- HoTl3 (space group Pm-3m): PBE E_f -0.20 eV per atom
- CoTcO4 (space group I41md): r2SCAN E_f -1.45 eV per atom
- Cs2CoAuF6 (space group I4/mmm): r2SCAN+U E_f -2.26 eV per atom
- LuBiTe3 (space group P3m1): r2SCAN+D4 E_f -0.89 eV per atom